{"formula": "adsorbate-free Cu(111) against model SiOCH (methylated a-SiO₂, 2.8 Si-bound CH₃ and 1.4 OH per square nanometre)", "case": "initial uptake of HfCl4 after the inhibitor pyridine (100 Pa; a layer with a one-molecule gap in each cell wherever it stays), precursor at 10 Pa", "xc": "transition-state theory on rev-vdW-DF2//r2SCAN+rVV10 (no better than guessing on published processes)", "remark": "this method missed its lab check on sticking probabilities; first steps on ideal surfaces, not a film's selectivity; one patch of a glass that a learned potential made; the limits are for a further step that takes 1 s or no time; the slab may have a lower form; this approach missed its lab check on selectivity; uptake on Cu(111) is rough", "lower bound on log10(r_uptake on Cu(111) / r_uptake on SiOCH) at 150 °C": -7.3, "lower bound on log10(r_uptake on Cu(111) / r_uptake on SiOCH) at 250 °C": -8.1, "lower bound on log10(r_uptake on Cu(111) / r_uptake on SiOCH) at 350 °C": -8.7, "log10(uptake rate on Cu(111) / uptake rate on SiOCH) at 150 °C, upper limit": 1.5, "log10(uptake rate on Cu(111) / uptake rate on SiOCH) at 250 °C, upper limit": 2.0, "log10(uptake rate on Cu(111) / uptake rate on SiOCH) at 350 °C, upper limit": 2.3}